Computed values

Calculations on Ca2Cu7Al12 (P-3) with r²SCAN yield a states at the Fermi level per eV per atom of its element (Ca 3d) of 0.27, a states at the Fermi level per eV per atom of its element (Cu 3d) of 0.069 and a states at the Fermi level per eV per atom of its element (Al 3p) of 0.30. With r2SCAN+rVV10, we obtain for K2YGaBr6 (R3) a nearest neighbours (Y–Br) of 2.78 Å, a nearest neighbours (Ga–Br) of 3.00 Å and a nearest neighbours (K–Br) of 3.24 Å. With r²SCAN, we obtain for the Mössbauer hyperfine parameters of 119Sn in La2Zn3Sn3 (Pmmm) a mean isomer shift against CaSnO3 or SnO2 of 2.28 mm/s. With r2SCAN shifted to the HSE06 gap, we obtain for Bi2MoO6 (Pbca) a calculated onset above band gap of 0.24 eV, an onset of direct absorption at 10 per μm of 2.95 eV, a direct absorption at 589 nm of 4.5 per μm and an efficiency of an ideal solar cell 0.5 μm thick by direct absorption of 21.7 %. With r²SCAN, we obtain for Ti2CuZn (P4/mmm) a mean Bader basin volume (Ti) of 11.6 Å³, a mean Bader basin volume (Cu) of 17.6 Å³ and a mean Bader basin volume (Zn) of 18.9 Å³. Calculations on Na2BiAtO6 (P21/c) with r²SCAN yield a nearest neighbours (Bi–O) of 2.11 Å, a nearest neighbours (At–O) of 2.13 Å and a nearest neighbours (Na–O) of 2.34 Å. Calculations on WAs2O8 (C2/m) with r2SCAN+rVV10 yield a calculated least direct gap of 3.00 eV and a calculated band gap with spin-orbit coupling of 2.98 eV. With r²SCAN, we obtain for Sc2InN (Cmcm) an electrons per atom (filled shells, Sc 3d) of 1.7, a band centre from the Fermi level (filled shells, Sc 3d) of -2.51 eV, an electrons per atom (filled shells, In 5s) of 1.1, a band centre from the Fermi level (filled shells, In 5s) of -6.28 eV, an electrons per atom (filled shells, In 5p) of 2.4 and a band centre from the Fermi level (filled shells, In 5p) of -2.97 eV.